Simulation summary

Compound, Case, Theory, Remark, Result
Al at the Σ3 (112)[1-10] symmetric tilt grain boundary of bcc W, "W substitutional site, 1.4 Å off the boundary plane, 1 solute/0.74 nm²", DFT (r2SCAN), this method missed its lab check, impurity segregation energy with respect to the substitutional position in bulk W (negative = attractive) -0.19 eV
"partially F-exchanged GaN(10-10) (1.0 OH per nm² replaced by F), originally with one OH on each top Ga and one H on each top N", 0.99 nm² supercell, RPBE//r2SCAN+rVV10, -, "vacuum potential energy step change from the unmodified surface, relative to the deep-slab potential 0.21 eV"
O-site N near the a-Al₂O₃/a-InGaZn₄O₇ interface, "1.0 Å from interface 1 in a-InGaZn₄O₇, coordinated by 1 Al, 2 Ga and 1 Zn", hybrid DFT (HSE06), one site in one model; this method missed its lab check, "isotropic hyperfine coupling constant A_iso of the 14N nucleus with the most spin density, charge state +3 23.6 MHz"
gaseous SnMe3(GeH3), name: (germyl)trimethyltin, binary-encounter-Bethe (BEB) theory on G0W0 levels//ωB97X-D3(BJ), not checked against measurements, total electron-impact ionization cross section Q_ion(70 eV) 19.2 Å²; total electron-impact ionization cross section Q_ion(100 eV) 17.9 Å²; total electron-impact ionization cross section Q_ion(200 eV) 13.5 Å²; total electron-impact ionization cross section Q_ion(500 eV) 7.55 Å²; total electron-impact ionization cross section Q_ion(1000 eV) 4.49 Å²